Computed values

1. TaWMo2Ru2Pt2 (Cmmm, no. 65): OFR2 (remark: doubtful: it includes the strain energy of another functional's geometry) formation energy referenced to the Pmmm phases of WMoRuPt and TaMoRuPt -2.648 meV/atom